First-principles data

compound	theory	remark	common logarithm of the unimolecular rate coefficient in the high-pressure limit (s⁻¹), 200 °C	common logarithm of the unimolecular rate coefficient in the high-pressure limit (s⁻¹), 300 °C	common logarithm of the unimolecular rate coefficient in the high-pressure limit (s⁻¹), 400 °C
the gas-phase reaction SiH3(NHiPr) → SiH3(NH2) + propene	transition-state theory on PBE0-D3(BJ)	not checked against measurements	-19.0	-13.4	-9.4